DFT results

RPBE//rev-vdW-DF2 run on elementary step AlH(CH₃)₂* + NiCl₂* → AlH(CH₃)₂Cl* + NiCl* on Al-terminated Ni₂Al₃(101̄1) finished: barrier height from the separately adsorbed reactants = 0.57 eV
PBEsol on HSE06 geometries run on m-HfO₂, Lu_Hf-W_Hf, defect charge 0, electron spin 1/2, point symmetry ~C1 finished: combined contribution of all hafnium atoms to the net spin magnetisation = 0.06 electrons, combined contribution of all lutetium atoms to the net spin magnetisation = 0.00 electrons, combined contribution of all oxygen atoms to the net spin magnetisation = 0.25 electrons, combined contribution of all tungsten atoms to the net spin magnetisation = 0.69 electrons
r²SCAN on HSE06 geometries run on 4H-SiC, Mo_Si, 4H polytype, charge -1, spin 3/2, on the quasi-cubic site of Si, about Cs symmetry, nucleus: Si with 4 C at 1.85 to 1.91 Å, 3.16 Å from the atom with the most spin, mean of 2 alike finished: spin-up minus spin-down electron count in the atom's Voronoi cell = 0.034 electrons
r2SCAN run on S diffusion in bulk fcc Ir (remark: this method missed its lab check) finished: migration barrier of the S_Ir–V_Ir complex = 1.97 eV
BEEF-vdW on rescaled rev-vdW-DF2 geometries run on Mo substituting for one N atom in the first atomic plane of the N-terminated (101̄1) surface of TaN in the ε phase, optimized geometry has Mo off its nominal site (remark: the same calculation in rev-vdW-DF2 missed its lab check on pure metals) finished: defect formation energy of substitutional Mo at N site, referenced to elemental solid Mo and gaseous NH₃ minus 3/2 H₂ = 3.66 eV
RPBE on r²SCAN geometries run on NbSi₂ (P6₂22), Ir diffusing by the vacancy mechanism, on the Nb sublattice, in a pair with one Nb vacancy (remark: not checked against measurements) finished: E_b(solute–vacancy), with E_b > 0 for attraction = 0.41 eV
TASK on r²SCAN geometries run on ZnO (P63mc) with Ce on 2.08% of the Zn sites (8.8×10²⁰ cm⁻³), periodic array of neutral dopants, at the undoped r2SCAN lattice, site symmetry m, no spin-orbit coupling (remark: not checked against measurements; another form is close in energy, and other methods may prefer it; the relaxation didn't fully converge) finished: Fermi level relative to the conduction band minimum of the undoped host at the same electron concentration with a jellium background = 0.987 eV
rev-vdW-DF2 run on the reaction Ru(acac)2(CO)2* → Ru(CH3C(O)CHC(CH2)O)(acac)(CO)2* + H* on Ru(10-15) precovered with 10.6 B per nm², 1.69 nm² cell, acac: acetylacetonate (remark: the search may have missed a lower arrangement of the layer) finished: r(C···H) of the scissile bond in the transition structure = 1.50 angstrom, abs(ν_imag) at the TS, rigid slab = 962 1/cm, net charge on the adsorbate at the saddle point (Bader partitioning) = -0.45 e, ZPE(TS) − ZPE(reactant state) = -0.16 eV